Crystal & System & Method & Remark & Result \\
\hline
SiHBr$_{2}$* → SiBr$_{2}$* + H* on the Si-terminated Mo$_{5}$Si$_{3}$(110) surface & - & RPBE//rev-vdW-DF2 & - & activation energy from the adsorbed reactant 0.72 eV \\
dissociation of adsorbed CH$_{3}$OH into adsorbed CH$_{2}$OH and H on Rh(100) & - & r²SCAN+rVV10//rev-vdW-DF2 & the same calculation in rev-vdW-DF2 missed its lab check & activation energy from the adsorbed reactant 0.43 eV; transition-state energy relative to the gas-phase reactant -0.39 eV \\
the reaction CH3* → CH2* + H* on Al-terminated Al3Ti(110) precovered with 12.1 C per nm² & 1.4 nm² cell & rev-vdW-DF2 & this method missed its lab check on clean surfaces' barriers; the surface itself rearranges; the layer rearranges into a lower form than its reference; the layer has a lower arrangement that the search missed; counts from the reactant's rearranged layer; the search may have missed a lower arrangement of the layer; may include a further rebuilding of the surface & activation energy from the adsorbed reactant 1.16 eV \\
HCOOH(ads) → COOH(ads) + H(ads) on Mo(110) at a CO precoverage of 7.1 nm⁻² & 1.12 nm² cell & r²SCAN+rVV10//rev-vdW-DF2 & the same calculation in rev-vdW-DF2 missed its lab check on clean surfaces' barriers; the barrier may be too high, as the path starts above the reactants' lowest state & activation energy from the adsorbed reactant 0.56 eV; E$_{a}$ of the reverse step, with the products adsorbed apart as the reference 0.98 eV; ΔE$_{a}$,app (covered − clean), with gas-phase reference states 0.36 eV \\